formula & symmetry & method & theoretical smallest direct gap [eV] \\
\hline
BaGeBr6 & Fm-3m & SOGGA & 0.751 \\